Within r2SCAN+rVV10//rev-vdW-DF2, CH3OH(ads) → CH2OH(ads) + H(ads) on Ru(0001) with 1.3 nm⁻² of preadsorbed hexafluoroacetylacetonate (1.59 nm² cell, hfac: hexafluoroacetylacetonate) (remark: the same calculation in rev-vdW-DF2 missed its lab check on clean surfaces' barriers; the clean surface's cell may differ in width) is found to have a ΔEa,app (covered − clean), with gas-phase reference states of -0.31 eV.
the Rh(CH2CHCH2)(CO)2* → Rh(CH2CHCH)(CO)2* + H* elementary reaction on Si-terminated MnP-type RhSi ((011) facet, axes b < a < c) with an I precoverage of 7.6 per nm² (slab cell with a surface area of 1.58 nm²) was studied in rev-vdW-DF2 (remark: this method missed its lab check on clean surfaces' barriers; the layer rearranges into a higher form than its reference, and a lower one may exist; only an estimate, as no saddle converged; it binds differently on the clean surface), where its ΔEa,app (covered − clean), with gas-phase reference states equals 3.54 eV.
the decomposition of NH3* to NH2* + H* over Ir(211) in the presence of coadsorbed cyclopentadienyl (Cp) at 1.6 nm⁻² (slab cell with a surface area of 1.82 nm²) was studied in RPBE//rev-vdW-DF2 (remark: the clean surface's cell may differ in width), where its ΔEa,app (covered − clean), with gas-phase reference states equals 0.33 eV.
Within RPBE//rev-vdW-DF2, SiHCl3(ads) → SiCl3(ads) + H(ads) on MoSi2(112) (tetragonal, Si termination, Br precoverage 6.5 nm⁻²) (slab cell with a surface area of 1.24 nm²) (remark: the layer has a lower arrangement that the search missed; the surface itself rearranges; counts from the reactant's rearranged layer; the top may be too high, as its layer is in a higher form than the reactant's; it binds differently on the clean surface) is found to have a ΔEa,app (covered − clean), with gas-phase reference states of 1.95 eV.
the reaction Ni(CH2CHCH2)2* → Ni(CH2CHCH2)(CH2CHCH)* + H* on Ni-terminated δ-Ni2Si(100) (axes b < a < c) precovered with 6.7 CH3 per nm² (slab cell with a surface area of 1.05 nm²) was studied in r2SCAN+rVV10//rev-vdW-DF2 (remark: the same calculation in rev-vdW-DF2 missed its lab check on clean surfaces' barriers; the surface itself rearranges; the layer rearranges into a higher form than its reference, and a lower one may exist; getting through the layer probably has a higher barrier; it binds differently on the clean surface), where its ΔEa,app (covered − clean), with gas-phase reference states equals 2.86 eV.
the dissociation of TiI4* into TiI3* and I* on the Si-terminated C54 TiSi2(111) surface precovered with 17.6 H atoms/nm² (slab cell with a surface area of 1.36 nm²) was studied in optB88-vdW//rev-vdW-DF2 (remark: the same calculation in rev-vdW-DF2 missed its lab check on clean surfaces' barriers; the layer has a lower arrangement that the search missed; the saddle has no imaginary mode on a rigid slab; the surface itself rearranges; the layer rearranges into a lower form than its reference; the search may have missed a lower arrangement of the layer; may include a further rebuilding of the surface; it binds differently on the clean surface; the clean surface's value is doubtful), where its ΔEa,app (covered − clean), with gas-phase reference states equals 1.49 eV.
Within r2SCAN+rVV10//rev-vdW-DF2, the reaction CH3OH* → CH3* + OH* on Rh(211) precovered with 1.7 (MeCp) per nm² (1.78 nm² cell) (remark: the same calculation in rev-vdW-DF2 missed its lab check on clean surfaces' barriers; the layer has a lower arrangement that the search missed; a lower path, on which other bonds change too, may exist; the slab's lower magnetic state isn't used; the clean surface's cell may differ in width) is found to have a ΔEa,app (covered − clean), with gas-phase reference states of 0.23 eV.
Within rev-vdW-DF2, hydrogen transfer to the surface (Si3H8* → SiH3SiHSiH3* + H*) on Si-terminated Mo3Si(110) with an initial Si adatom density of 8.9 nm⁻² (slab cell with a surface area of 1.35 nm²) (remark: this method missed its lab check on clean surfaces' barriers; the barrier may be too low, as DFT didn't follow the whole path; it binds differently on the clean surface) is found to have a ΔEa,app (covered − clean), with gas-phase reference states of 1.39 eV.
Within rev-vdW-DF2, the splitting of surface-bound CoH(PF3)4 into surface-bound Co(PF3)4 and H on the Co/Si-terminated (100) face of CoSi already carrying 6.4 adsorbed chlorine atoms per square nanometer (slab cell with a surface area of 1.56 nm²) (remark: this method missed its lab check on clean surfaces' barriers; the clean surface's value is doubtful) is found to have a ΔEa,app (covered − clean), with gas-phase reference states of 1.14 eV.
HCOOH* dissociation to HCOO* and H* on the Mo(110) surface with 2.3 preadsorbed EtCp ligands per nm² (slab cell with a surface area of 1.75 nm²) was studied in optB88-vdW//rev-vdW-DF2 (remark: the same calculation in rev-vdW-DF2 missed its lab check on clean surfaces' barriers; the clean surface's cell may differ in width), where its ΔEa,app (covered − clean), with gas-phase reference states equals -0.05 eV.
the reaction Si3H8* → SiH3SiH2SiH2* + H* on Si-terminated PtSi(011) (axes b < a < c) precovered with 4.4 PF3 per nm² (slab cell with a surface area of 1.58 nm²) was studied in r2SCAN+rVV10//rev-vdW-DF2 (remark: the same calculation in rev-vdW-DF2 missed its lab check on clean surfaces' barriers; the layer has a lower arrangement that the search missed; the search may have missed a lower arrangement of the layer; the clean surface was searched harder than the layer; the saddle is mainly another motion than the bond's breaking; it binds differently on the clean surface), where its ΔEa,app (covered − clean), with gas-phase reference states equals 0.23 eV.
the reaction Ni(dmap)2* → Ni(CH3N(CH3)CHCH(CH3)O)(dmap)* + H* on Ni/Si-terminated NiSi(111) precovered with 3.9 I per nm² (1.54 nm² cell, dmap: 1-dimethylamino-2-propoxide) was studied in rev-vdW-DF2 (remark: this method missed its lab check on clean surfaces' barriers; the barrier may be far too high, as the path may not begin at the reactant's lowest pose; the layer rearranges into a higher form than its reference, and a lower one may exist; the clean surface was searched harder than the layer), where its ΔEa,app (covered − clean), with gas-phase reference states equals 1.01 eV.
Within RPBE//rev-vdW-DF2, the reaction NiCp(NO)* → Ni(NO)* + (Cp)* on Al/Ni-terminated NiAl(110) precovered with 22.4 Ni per nm² (slab cell with a surface area of 0.94 nm²) (remark: the surface itself rearranges; the layer rearranges into a higher form than its reference, and a lower one may exist; the clean surface was searched harder than the layer; only an estimate, as no saddle converged; it binds differently on the clean surface) is found to have a ΔEa,app (covered − clean), with gas-phase reference states of -3.46 eV.
Within r2SCAN+rVV10//rev-vdW-DF2, the reaction Co(EtCp)2* → Co(cyclo[C(CHCH3)CHCHCHCH])(EtCp)* + H* on Si-terminated CoSi2(111) precovered with 4.0 CH3 per nm² (1.49 nm² cell) (remark: the same calculation in rev-vdW-DF2 missed its lab check on clean surfaces' barriers) is found to have a ΔEa,app (covered − clean), with gas-phase reference states of 0.75 eV.